[r2SCAN+rVV10] MeOH adsorbed on fluorinated monoclinic ZrO2(001), with 7.5 bridging F per nm², adsorbed without dissociation, 0.93/nm²: deformation energy of the surface = 0.25 eV, deformation energy of the adsorbate = 0.03 eV, interaction energy of the deformed adsorbate and surface = -1.71 eV, nonlocal dispersion term of the adsorption energy = -0.22 eV, zero-point energy change on adsorption = 0.08 eV, highest harmonic wavenumber of the adsorbate = 3481 cm-1
[r2SCAN+rVV10] ZrCl₄ on the bare surface of amorphous Al₂O₃, adsorbed without dissociation, 0.90/nm² (remark: one small patch, and a learned potential made the glass; at best metastable, as a reacted form is lower in r2SCAN+rVV10): deformation energy of the surface = 1.70 eV, deformation energy of the adsorbate = 1.96 eV, interaction energy of the deformed adsorbate and surface = -6.76 eV, nonlocal dispersion term of the adsorption energy = -0.43 eV, zero-point energy change on adsorption = 0.04 eV, highest harmonic wavenumber of the adsorbate = 403 cm-1
[r2SCAN+rVV10] Si(OEt)4 adsorbed on bare hexagonal La2O3(0001), adsorbed without dissociation, 0.83/nm²: deformation energy of the surface = 0.31 eV, deformation energy of the adsorbate = 2.61 eV, interaction energy of the deformed adsorbate and surface = -5.35 eV, nonlocal dispersion term of the adsorption energy = -0.79 eV
[r2SCAN+rVV10] trisilylamine adsorbed on Si(111), with one Cl on each top Si atom, adsorbed without dissociation, 0.87/nm²: deformation energy of the surface = 0.00 eV, deformation energy of the adsorbate = 0.02 eV, interaction energy of the deformed adsorbate and surface = -0.36 eV, nonlocal dispersion term of the adsorption energy = -0.27 eV
[r2SCAN+rVV10] NH₂ on amorphous Si₃N₄ (4.3 F and 4.3 NH per nm²), adsorbed without dissociation, 0.86/nm² (remark: one small patch, and a learned potential made the glass; the surface is metastable, as it has a lower form; a bond of the surface opens): deformation energy of the surface = 3.68 eV, deformation energy of the adsorbate = 0.06 eV, interaction energy of the deformed adsorbate and surface = -5.51 eV, nonlocal dispersion term of the adsorption energy = -0.13 eV, zero-point energy change on adsorption = 0.19 eV, highest harmonic wavenumber of the adsorbate = 3669 cm-1
[r2SCAN+rVV10] CHF3 adsorbed on Si0.5Ge0.5(100), with OH on each dimer's Si and H on its Ge, on alternate sides of the row, coverage 0.82 per nm², intact (remark: one random arrangement of the alloy): deformation energy of the surface = 0.02 eV, deformation energy of the adsorbate = 0.01 eV, interaction energy of the deformed adsorbate and surface = -0.40 eV, nonlocal dispersion term of the adsorption energy = -0.17 eV, zero-point energy change on adsorption = 0.02 eV, highest harmonic wavenumber of the adsorbate = 3159 cm-1
[r2SCAN+rVV10] O₂ on GaN(0001) with F:top-Ga = 3:4, adsorbed without dissociation, 0.95/nm² (remark: the slab has an unscreened polarization field): deformation energy of the surface = 0.08 eV, deformation energy of the adsorbate = 0.00 eV, interaction energy of the deformed adsorbate and surface = -0.31 eV, nonlocal dispersion term of the adsorption energy = -0.17 eV, zero-point energy change on adsorption = 0.03 eV, highest harmonic wavenumber of the adsorbate = 1606 cm-1
[r2SCAN+rVV10] acetic acid on the clean GaSb(110) surface, adsorbed without dissociation, 0.63/nm²: deformation energy of the surface = 0.12 eV, deformation energy of the adsorbate = 0.11 eV, interaction energy of the deformed adsorbate and surface = -1.21 eV, nonlocal dispersion term of the adsorption energy = -0.23 eV
[r2SCAN+rVV10] adsorbed NH₂ on rutile GeO₂(110) after fluorination to 5.6 terminal plus 5.6 bridging F per nm², adsorbed without dissociation, 0.93/nm²: deformation energy of the surface = 0.02 eV, deformation energy of the adsorbate = 0.01 eV, interaction energy of the deformed adsorbate and surface = -0.33 eV, nonlocal dispersion term of the adsorption energy = -0.10 eV, zero-point energy change on adsorption = 0.05 eV, highest harmonic wavenumber of the adsorbate = 3479 cm-1
[r2SCAN+rVV10] SiMe3Cl adsorbed on Ge(111), with one H on each top Ge atom, adsorbed without dissociation, 0.80/nm²: deformation energy of the surface = 0.00 eV, deformation energy of the adsorbate = 0.00 eV, interaction energy of the deformed adsorbate and surface = -0.28 eV, nonlocal dispersion term of the adsorption energy = -0.23 eV